DFT results

With DFT-HSE06, we obtain for As on the O site in monoclinic hafnium oxide [No. 14] (charge +2, spin 1/2, on the O site with 3 Hf at a mean 2.08 Å, about C1 symmetry, nucleus: Hf with 6 O at 2.04 to 2.19 Å and 1 As at 2.56 Å, 2.56 Å from the atom with the most spin) (remark: this charge is never the stable one) a spin density integrated over the atom's Voronoi cell of 0.052 electrons, an integrated s spin density inside the atomic PAW sphere of 0.001 electrons, a p contribution to the site's PAW-sphere spin magnetisation of 0.002 electrons and an atomic d spin population ρ_d (PAW sphere) of 0.036 electrons.

Calculations on interstitial F next to interstitial O in diamond cubic Si [Fd-3m] (charge 0, spin 1/2, about Cs symmetry, nucleus: Si with 4 Si at 2.33 to 2.36 Å, 5.45 Å from the atom with the most spin) with DFT-HSE06 (remark: this charge is never the stable one) yield a spin density integrated over the atom's Voronoi cell of 0.009 electrons, an integrated s spin density inside the atomic PAW sphere of 0.002 electrons and a p contribution to the site's PAW-sphere spin magnetisation of 0.003 electrons.

With DD-PBE0 on HSE06 geometries, we obtain for an interstitial Ti atom in 4H-silicon carbide (4H polytype, charge +2, spin 1, about C3v symmetry, nucleus: Si with 4 C at 1.88 Å, 3.95 Å from the atom with the most spin, mean of 3 alike) a spin density integrated over the atom's Voronoi cell of 0.010 electrons.

With r2SCAN on HSE06 geometries, we obtain for the complex formed by As on the Si site and C on the O site in α-quartz silica [No. 154] (charge 0, spin 1/2, about C1 symmetry, nucleus: Si with 3 O at 1.60 to 1.63 Å and 1 C at 1.85 Å, 1.85 Å from the atom with the most spin) a spin density integrated over the atom's Voronoi cell of 0.021 electrons.

Calculations on the Si self-interstitial in zinc-blende Si₀.₅Ge₀.₅ [No. 216] (an ordered alloy, charge -1, spin 1/2, about C1 symmetry, nucleus: Si with 4 Ge at 2.38 to 2.40 Å, 5.17 Å from the atom with the most spin, the higher in isotropic coupling's size of 2 such) with r2SCAN on HSE06 geometries (remark: the state is in doubt; probably depends on the cell's size) yield a spin density integrated over the atom's Voronoi cell of 0.013 electrons.

With DD-PBE0 on HSE06 geometries, we obtain for an interstitial Ti atom in β-silicon nitride [No. 176] (charge +1, spin 3/2, about S6 symmetry, nucleus: Si with 4 N at 1.73 to 1.74 Å, 4.53 Å from the atom with the most spin, mean of 6 alike) a spin density integrated over the atom's Voronoi cell of 0.003 electrons.